First-principles data

r²SCAN with HSE06's shift gives glassy hafnium zirconium tellurium oxide (Hf0.44Zr0.11Te0.45O2) (remark: a learned potential made the glass) a theoretical Tauc gap of 3.95 eV and a n (λ = 633 nm) of 2.111.
r²SCAN with HSE06's shift predicts that glassy Se-Ge-As (25 at.% Ge and 9 at.% As, balance Se) (remark: a learned potential made the glass) has a n (λ = 1550 nm) of 2.565.